DFT results

DFT-PBEsol predicts that Au5AgZn4 (space group P4/mmm) has a calculated band gap of 0.00 eV.